[harmonic transition-state theory on rev-vdW-DF2] HCOOH* decomposition to HCOO* and H* on the (321) face of molybdenum carrying 1.8 acetylacetonate groups per square nanometer, 1.67 nm² cell, acac: acetylacetonate (remark: this method missed its lab check on clean surfaces' barriers; the layer has a lower arrangement that the search missed; any barrier to entering the layer is left out): common logarithm of the reaction probability per surface collision from the gas phase at 300 °C, layer blocking not included = 0.0
[harmonic transition-state theory on rev-vdW-DF2] dissociation of adsorbed HCHO into CH2* and O* on Ru(0001) bearing 1.3 1,5-cyclooctadiene per nm², 1.59 nm² cell, cod: 1,5-cyclooctadiene (remark: this method missed its lab check on clean surfaces' barriers; any barrier to entering the layer is left out): common logarithm of the reaction probability per surface collision from the gas phase at 300 °C, layer blocking not included = 0.0
[harmonic transition-state theory on optB88-vdW//rev-vdW-DF2] the reaction Rh(CH2CHCH2)3* → Rh(CH2CHCH2)2* + CH2CHCH2* on Rh(111) precovered with 7.6 CO per nm², 1.57 nm² cell (remark: the same calculation in rev-vdW-DF2 missed its lab check on clean surfaces' barriers; the path may rise further; any barrier to entering the layer is left out; only an estimate, as no saddle converged; may be too fast, as any rise to the separated fragments isn't counted): common logarithm of the reaction probability per surface collision from the gas phase at 300 °C, layer blocking not included = 0.0
[harmonic transition-state theory on rev-vdW-DF2] reaction IrCp(CO)2* → IrCp(CO)* + CO* on Ir(211) precovered with 5.5 H per nm², in-plane cell area 1.82 nm² (remark: this method missed its lab check on clean surfaces' barriers; may be too fast, as any rise to the separated fragments isn't counted): common logarithm of the reaction probability per surface collision from the gas phase at 300 °C, layer blocking not included = 0.0
[harmonic transition-state theory on rev-vdW-DF2] the reaction Co(CH2CHCH2)(CO)3* → Co(CH2CHCH2)(CO)2* + CO* on Si-terminated CoSi2(111) precovered with 8.1 H per nm², 1.49 nm² cell (remark: this method missed its lab check on clean surfaces' barriers; the layer has a lower arrangement that the search missed; any barrier to entering the layer is left out; may be too fast, as any rise to the separated fragments isn't counted): common logarithm of the reaction probability per surface collision from the gas phase at 300 °C, layer blocking not included = 0.0
[harmonic transition-state theory on rev-vdW-DF2] reaction Cu(dmap)2* → Cu(CH3N(CH3)CH2C(CH3)O)(dmap)* + H* on Al-terminated θ-CuAl2(001) precovered with 2.7 C2H5 per nm², 1.83 nm² cell, dmap: 1-dimethylamino-2-propoxide (remark: this method missed its lab check on clean surfaces' barriers; may be too fast, as any rise to the separated fragments isn't counted; further bonds break past the saddle): common logarithm of the reaction probability per surface collision from the gas phase at 300 °C, layer blocking not included = 0.0
[harmonic transition-state theory on optB88-vdW//rev-vdW-DF2] reaction MoH2Cp2* → MoH2(cyclo[CCHCHCHCH])(Cp)* + H* on Si-terminated tetragonal MoSi2(112) precovered with 7.3 H per nm², in-plane cell area 1.65 nm² (remark: the same calculation in rev-vdW-DF2 missed its lab check on clean surfaces' barriers; may be too fast, as any rise to the separated fragments isn't counted): common logarithm of the reaction probability per surface collision from the gas phase at 300 °C, layer blocking not included = -3.4
[harmonic transition-state theory on optB88-vdW//rev-vdW-DF2] Al(CH3)3(ads) → Al(CH3)2(ads) + CH3(ads) on Al3Ta(110) (Al termination, Br precoverage 7.2 nm⁻²), in-plane cell area 1.4 nm² (remark: the same calculation in rev-vdW-DF2 missed its lab check on clean surfaces' barriers; the layer has a lower arrangement that the search missed; the surface itself rearranges; counts from the reactant's rearranged layer; may include a further rebuilding of the surface; any barrier to entering the layer is left out): common logarithm of the reaction probability per surface collision from the gas phase at 300 °C, layer blocking not included = -5.2
[harmonic transition-state theory on RPBE//rev-vdW-DF2] splitting of surface-bound MoF6 into adsorbed MoF5 and one fluorine adatom on the silicon-terminated (110) face of Mo3Si precovered with 7.4 chlorine atoms per square nanometer, in-plane cell area 1.35 nm² (remark: the layer rearranges into a higher form than its reference, and a lower one may exist; any barrier to entering the layer is left out; may be too fast, as any rise to the separated fragments isn't counted): common logarithm of the reaction probability per surface collision from the gas phase at 300 °C, layer blocking not included = -7.6
[harmonic transition-state theory on RPBE//rev-vdW-DF2] reaction Ni(tmeda)Cl2* → Ni(CH3N(CH2)CH2CH2N(CH3)CH3)Cl2* + H* on Ni/Si-terminated NiSi(111) precovered with 5.2 Cl per nm², 1.54 nm² cell, tmeda: tetramethylethylenediamine (remark: the layer rearranges into a higher form than its reference, and a lower one may exist; the search may have missed a lower arrangement of the layer; may be too fast, as any rise to the separated fragments isn't counted; may be bound too weakly, as this method favours another spin): common logarithm of the reaction probability per surface collision from the gas phase at 300 °C, layer blocking not included = -33.4
[harmonic transition-state theory on RPBE//rev-vdW-DF2] the reaction SiH3CH3* → CH3* + SiH3* on Si-terminated tetragonal WSi2(112) precovered with 14.5 Si per nm², 1.24 nm² cell (remark: the surface itself rearranges; the layer rearranges into a lower form than its reference; the search may have missed a lower arrangement of the layer): reactive sticking coefficient at 300 °C (log10) = -19.6
[harmonic transition-state theory on r²SCAN+rVV10//rev-vdW-DF2] NiCl2(ad) → NiCl(ad) + Cl(ad) on Al/Ni-terminated NiAl(110) precovered with 22.4 × 10¹⁴ Ni atoms/cm², in-plane cell area 0.94 nm² (remark: the same calculation in rev-vdW-DF2 missed its lab check on clean surfaces' barriers; the saddle has no imaginary mode on a rigid slab; the surface itself rearranges; may include the slab's own magnetism; the program warned about an electronic state; the layer rearranges into a higher form than its reference, and a lower one may exist; the saddle is mainly another motion than the bond's breaking): reactive sticking coefficient at 300 °C (log10) = 0.0
[harmonic transition-state theory on rev-vdW-DF2] CoCl2* → CoCl* + Cl* on Al/Co-terminated CoAl(110) with 5.5 preadsorbed C2H5 per nm², in-plane cell area 0.91 nm² (remark: this method missed its lab check on clean surfaces' barriers; the saddle has no imaginary mode on a rigid slab; the layer rearranges into a higher form than its reference, and a lower one may exist; the search may have missed a lower arrangement of the layer): common logarithm of the reaction probability per surface collision from the gas phase at 300 °C, layer blocking not included = 0.0
[harmonic transition-state theory on RPBE//rev-vdW-DF2] reaction RuCp2* → Ru(Cp)* + (Cp)* on Al-terminated RuAl(100) precovered with 5.0 C2H5 per nm², in-plane cell area 1.61 nm² (remark: a lower path may have been missed; DFT didn't follow the whole path; may be too fast, as any rise to the separated fragments isn't counted): common logarithm of the reaction probability per surface collision from the gas phase at 300 °C, layer blocking not included = -46.3
[harmonic transition-state theory on RPBE//rev-vdW-DF2] the reaction NiCp(NO)* → Ni(Cp)* + NO* on Si-terminated NiSi2(111) precovered with 5.2 CH3 per nm², 1.15 nm² cell (remark: may be too fast, as any rise to the separated fragments isn't counted): common logarithm of the reaction probability per surface collision from the gas phase at 300 °C, layer blocking not included = -15.4
[harmonic transition-state theory on optB88-vdW//rev-vdW-DF2] reaction TiCpCl3* → TiCpCl2* + Cl* on Al-terminated Al3Ti(110) precovered with 17.1 H per nm², in-plane cell area 1.4 nm² (remark: the same calculation in rev-vdW-DF2 missed its lab check on clean surfaces' barriers; the layer rearranges into a higher form than its reference, and a lower one may exist; the search may have missed a lower arrangement of the layer; any barrier to entering the layer is left out; may be too fast, as any rise to the separated fragments isn't counted): common logarithm of the reaction probability per surface collision from the gas phase at 300 °C, layer blocking not included = 0.0
[harmonic transition-state theory on rev-vdW-DF2] reaction SiH3N(CH3)2* → N(CH3)2* + SiH3* on Si-terminated PtSi(011) (axes b < a < c) precovered with 3.8 CH2CHCH2 per nm², in-plane cell area 1.58 nm² (remark: this method missed its lab check on clean surfaces' barriers; any barrier to entering the layer is left out; may be too fast, as any rise to the separated fragments isn't counted): common logarithm of the reaction probability per surface collision from the gas phase at 300 °C, layer blocking not included = -6.2
[harmonic transition-state theory on r²SCAN+rVV10//rev-vdW-DF2] surface SiH3N(CH3)2 splitting into N(CH3)2 and SiH3, all adsorbed, on Co/Si-terminated CoSi(100) precovered with 2.6 acac per nm², 1.56 nm² cell, acac: acetylacetonate (remark: the same calculation in rev-vdW-DF2 missed its lab check on clean surfaces' barriers; the energy of spin polarization is rev-vdW-DF2's; only an estimate, as no saddle converged; the slab's lower magnetic state isn't used; may be too fast, as any rise to the separated fragments isn't counted): common logarithm of the reaction probability per surface collision from the gas phase at 300 °C, layer blocking not included = -15.3
[harmonic transition-state theory on RPBE//rev-vdW-DF2] the reaction AlH(CH3)2* → Al(CH3)2* + H* on Al/Sc-terminated Al3Sc(111) precovered with 8.6 Br per nm², 1.16 nm² cell (remark: the saddle has no imaginary mode on a rigid slab; any barrier to entering the layer is left out): common logarithm of the reaction probability per surface collision from the gas phase at 300 °C, layer blocking not included = -8.5
[harmonic transition-state theory on r²SCAN+rVV10//rev-vdW-DF2] splitting of surface-bound Si2Cl6 into adsorbed SiCl2SiCl3 and one chlorine adatom on the silicon-terminated (10-12) face of NbSi2 precovered with 5.2 bromine atoms per square nanometer, in-plane cell area 1.53 nm² (remark: the same calculation in rev-vdW-DF2 missed its lab check on clean surfaces' barriers; DFT didn't follow the whole path; may be too fast, as any rise to the separated fragments isn't counted): common logarithm of the reaction probability per surface collision from the gas phase at 300 °C, layer blocking not included = -9.8